Computed values

DFT (r2SCAN) gives Cd3 Hg2 Se1 Te4 (R3m, No. 160) a volume of 34.0 Å³ per atom.